Calculated properties

Within hybrid DFT (HSE06), Sn₉Cd₁₁Li₁₈SbHS₃₉ (P1) is found to have a computed bandgap of 2.66 eV.